First-principles data

Compound	Space group	Functional	Mean net atomic charge of Mn from Bader analysis [e]	Mean net atomic charge of Ti from Bader analysis [e]	Mean net atomic charge of Ge from Bader analysis [e]
Mn₂TiGe	Fm3̄m	r2SCAN meta-GGA	0.00	0.96	-0.96